First-principles data

At the r2SCAN+rVV10 level, SiS in C2/c shows an E_form of -0.4 eV atom⁻¹.
According to r2SCAN+U, tetragonal VMoO5 in P4/n, #85 has an E_form of -2.1 eV atom⁻¹.
According to r2SCAN+rVV10, PdCu2Bi in P3 has an E_form of -0.1 eV atom⁻¹.
According to r²SCAN, monoclinic Ag2Cu(SO4)F2 in Cm, #8 has an E_form of -1.2 eV atom⁻¹.
According to r2SCAN+U, tetragonal Cu4Si3O10 in I41/amd, #141 has an E_form of -2.0 eV atom⁻¹.
According to r²SCAN, tetragonal MnAgAs in P4/nmm, #129 has an E_form of -0.2 eV atom⁻¹.
At the r²SCAN level, tetragonal ScIrO4 in I41md, #109 shows an E_form of -2.0 eV atom⁻¹.
At the r2SCAN+rVV10 level, Zn2InCrS5 in P21/c shows an E_form of -0.9 eV atom⁻¹.
At the r2SCAN+rVV10 level, Sn2NbSiS6 in R-3m shows an E_form of -0.6 eV atom⁻¹.
According to r²SCAN, Ba3Bi4 in I4/mmm (no spin) has an E_form of -0.9 eV atom⁻¹.
At the r2SCAN+rVV10 level, trigonal BaBi3Te3IF4 in P3m1, #156 shows an E_form of -1.6 eV atom⁻¹.
According to r²SCAN, orthorhombic TaMo2N5 in Pca21, #29 has an E_form of -0.6 eV atom⁻¹.
According to r2SCAN+rVV10, Sc2ZrTe5 in P1 (no spin) has an E_form of -1.2 eV atom⁻¹.
According to r²SCAN, triclinic MgHf2TaN5 in P1, #1 (no spin) has an E_form of -1.6 eV atom⁻¹.
At the optB86b-vdW level, orthorhombic CuTe2Cl in Pcca, #54 shows an E_form of -0.3 eV atom⁻¹.
At the r²SCAN level, α-quartz SiO2 shows an E_form of -3.0 eV atom⁻¹. Experimentally, SiO2 (P3121) has a formation enthalpy of -910.94 kJ/mol (alpha, 298 K).